4H-SiC, antisite silicon on the carbon sublattice neighboring a vanadium-on-silicon substitution, 4H polytype, charge +2, Cs symmetry, local vibrational mode: the highest of 5, mainly a stretch of C-Si | DFT-r2SCAN (remark: may lie within the host's longitudinal optical band) | harm. freq. 993 cm^-1 | harmonic LVM frequency ω with ³⁰Si instead of ²⁸Si as the defect Si atom 985 cm^-1 | harmonic vibrational frequency with carbon-13 substituted for carbon-12 at a neighbouring site 1.77 Å from the defect's silicon atom 971 cm^-1
the gas-phase reaction Al(CH3CH(CH3)O)(CH3)2 + cyclo[NHSiH2NHSiH2] → Al(NHSiH2NHSiH2CH3)(CH3CH(CH3)O)(CH3), second reactant: a molecular model of a silazane ring of two Si; surface modeled: silicon nitride | ωB97X-D3(BJ) (remark: a structure keeps a stray imaginary mode) | entropy of activation at 298 K and 1 bar (singlet pathway, from separated reactants) -215.4 J/(mol K) | ZPVE term in the enthalpy barrier for the singlet channel with respect to infinitely separated reactants 11.0 kJ/mol
aqueous-phase attack of the OH⁻ ion that cleaves the Si–N bond of Si(OH)3-NH2 (a cluster representing silicon nitride), no further explicit waters, etchant at 1 mol/L, associative path | PBE0-D3(BJ)/SMD//B3LYP-D4 (remark: this method missed its lab check; with so few waters the separated reactants lie too high, so the etchant seems too reactive; ωB97M-V's Si-N barriers are far below those from measured etch rates) | Gibbs energy of activation at 25 °C taken as the largest increase from the reactants or any preceding minimum 88.7 kJ/mol | log10 k (Eyring, per bond, k in s⁻¹, 25 °C, 1 M etchant) -2.7
GaN, V_{Ga}, charge -2, spin 1/2, about Cs symmetry | DD-PBE0 on HSE06 geometries | combined contribution of all gallium atoms to the net spin magnetisation -0.01 electrons | combined contribution of all nitrogen atoms to the net spin magnetisation 1.01 electrons
hydroxylated wurtzite ZnO(0001) surface with 5.6 OH per nm² in bridge sites, O atom (in C2H3O2; bonded to C, and to Zn of the surface; one of 2 alike) of reacted acetic acid (split into C2H3O2 (on Zn) and H (on O)), coverage 0.92 per nm² | r2SCAN ΔSCF on r2SCAN+rVV10 geometries (remark: the slab has an unscreened polarization field; the slab's own field lowers the top's lines by roughly 0.2 eV against the substrate's; other products may be lower) | O 1s BE (vs. E_vac of the adsorbate-free surface, one-point calibration to experiment) 535.18 eV | ΔEB(O 1s) relative to the substrate line 1.90 eV | initial-state contribution to the O 1s core-level shift relative to the substrate peak 0.65 eV
sinoite (Si2N2O), Mn_{i} migration, path: the lowest for long-range travel along one line, charge +2 | DFT-r2SCAN (remark: not checked against measurements) | migration barrier Em 0.70 eV | migration volume (positive if pressure raises the barrier) 9.0 Å³
two-atom system of uncharged O and Ge in free space, lowest electronic state found, relative to the separate atoms | scalar-relativistic MP2 (remark: not checked against measurements) | interaction energy ΔE_int at 0.15 Å 8666.6 eV | interaction energy ΔE_int at 0.2 Å 4935.1 eV | interaction energy ΔE_int at 0.25 Å 3123.1 eV | interaction energy ΔE_int at 0.3 Å 2114.8 eV | interaction energy ΔE_int at 0.35 Å 1431.8 eV | interaction energy ΔE_int at 0.4 Å 988.4 eV
ion-pair production in the gas phase (e + Sb(CF3)Cl2 → Sb(CF3)Cl⁺ + Cl⁻ + e) | CCSD(T)//ωB97X-D3(BJ) (remark: not checked against measurements) | 0 K thermochemical threshold energy 8.52 eV
amorphous In-Ga-Zn oxide (In:Ga:Zn = 5:1:6), 11 O atoms (those within 4 Å of the defect) at interstitial H (charge -1; as H on metal; nearest metals In at 1.9 Å, Zn at 1.9 Å, Zn at 2.4 Å, In at 2.5 Å and Ga at 3.2 Å) | DFT-r2SCAN (remark: not checked against measurements; a learned potential made the glass; usually not the lowest form at this charge; without the cell's charged background, about 0.2 eV higher per unit of positive charge) | mean initial-state ΔEB(O 1s) relative to the same atoms with no defect -0.12 eV
slab of Ge(110) whose top-layer atoms are each capped with one H, etch step (*Ge)(*GeH)2GeH + HF(g) → (*GeH)2GeHF + *GeH (HF breaking the Ge-Ge back bond), 1.36 nm² cell | r2SCAN+rVV10 | change in surface-normal dipole per cell at the TS vs. the pre-reaction surface (outward positive) 0.00 e Å | Hirshfeld charge of the reacting F in the TS -0.11 e | Hirshfeld charge of the reacting H in the TS 0.08 e | change in surface-normal dipole per cell with products adsorbed vs. the pre-reaction surface (outward positive) -0.11 e Å
H⁻ production by DEA to gas-phase GeHF with GeF as the neutral fragment | PBE0-D3(BJ)//ωB97X-D3(BJ) (remark: not checked against measurements) | 0 K thermochemical threshold energy 2.13 eV
alpha-quartz SiO2 (space group P3_221, no. 154), (C_{Si}–Sn_{Si}) defect complex, charge 0 | DFT-r2SCAN | Bader effective charge of an individual Si atom at a distance of 3.2 Å from the defect center 3.23 e | Bader effective charge of an individual Si atom at a distance of 3.5 Å from the defect center 3.23 e | Bader effective charge of an individual Si atom at a distance of 3.7 Å from the defect center 3.22 e | Bader effective charge of an individual Si atom at a distance of 3.8 Å from the defect center 3.23 e | Bader effective charge of an individual Si atom at a distance of 4.0 Å from the defect center 3.22 e | Bader effective charge of an individual O atom at a distance of 4.1 Å from the defect center -1.61 e
Al_6 cluster on Ru(0001) with a 1/4 ML (2×2) O overlayer in hcp hollow sites, lowest form found, unreacted with the surface | DFT-PBEsol (remark: the same calculation in r2SCAN+rVV10 missed its lab check; a larger cell may hold a lower, longer shape; rests on an intact structure that is metastable against reacting with the surface) | energy gain per atom on clustering of isolated adatoms (positive if clustering is favorable) 0.19 eV | binding energy of one atom to the rest of the adsorbed cluster, relative to an isolated adatom (positive if bound) 0.26 eV | ΔE per atom relative to bulk metal -0.49 eV | average binding energy per atom of the supported cluster, free-atom reference (positive = bound) 4.30 eV | energy cost of dividing into two surface-bound clusters with 4 and 2 atoms 0.44 eV | energy cost of dividing into two surface-bound clusters with 3 and 3 atoms 0.40 eV
α-In2Se3-structured Ga2Se3 single layer, at +2% biaxial strain, uniform polarization reversal at fixed lattice, starting with the fourfold metal below and sixfold above, s is the path length over all atoms | r2SCAN+rVV10 (remark: not checked against measurements) | height of the middle anion above the metals' mean at s = 2.04 Å 0.05 Å | height of the middle anion above the metals' mean at s = 2.33 Å 0.00 Å
[Ti(OH)2(H2O)4]⁺(aq) = [Ti(OH)3(H2O)3](aq) + H⁺(aq) | PBE0-D3(BJ)/SMD//B3LYP-D4 with 12 explicit outer waters (remark: the same calculation in ωB97M-V/SMD missed its lab check; the method's mean absolute error on like measurements is 2.2 log units) | acid dissociation exponent at 25 °C 7.4
SiO2/4H-SiC (polar faces), Si atom (bonded to 3 O at 1.62 to 1.65 Å; 1.4 Å from the defect's centre; 3.1 Å into the amorphous SiO2 from the interface at the C face (000-1) of 4H-SiC) at an O vacancy (charge 0; 3.8 Å into the amorphous SiO2 from the interface at the C face (000-1) of 4H-SiC) in a stack | HSE06 ΔSCF (remark: atoms' shifts narrowly missed their lab check; one small model of the interface; the frozen core made Si's shifts 12% too large in test molecules) | EB(Si 2p, with defect) − EB(Si 2p, same atom without defect) -0.65 eV